Computed values

Crystal & Symmetry & Method & Remark & top zone-centre optical mode [cm^-1] \\
\hline
PtS2Se2Sn & Pm, No. 6 & MACE-MPA-0+D3(BJ) (machine-learned potential) & doubtful: it relaxed to a cell whose proportions differ from the given one's by over 8%; without LO-TO splitting & 337 \\